compound  symmetry  case  method  remark  result
Pt2SSe3  Pm  sheet, 1 layer  r2SCAN meta-GGA  doubtful  electron affinity χ 4.34 eV
InGaS3  Cm  (010) surface, 5.7 Å film  DFT (PBE)  -  average nearest-neighbor distance 2.346 Å; vertical distance between the film's topmost and bottommost nuclei 6.910 Å; min. internuclear distance 2.242 Å
ordered Ge₀.₅Si₂.₅C  Pmm2, No. 25  neutral vacant Si site (VSi) (site 5 of 5), 32-atom host supercell, chemical potentials taken from the elemental phases  PBE+D3  doubtful: it includes the strain energy of another functional's geometry  E_f 2.83 eV
NbTi₃C₄ (niobium titanium carbide)  Pmmm, No. 47  Si incorporated on the C sublattice (SiC) (site 3 of 3), 1 in every 16 substituted  DFT (PBE)  doubtful: it includes the strain energy of another functional's geometry  substitution energy E_sub 3.31 eV